DFT results

When ScIn3S6 in R3, rhombohedral (at 300 kelvin) is calculated with DFT (r2SCAN), the median free path (heat carriers) is 57 nm, the median speed (heat carriers) is 2.4 km/s and the median lifetime (heat carriers) is 19 ps.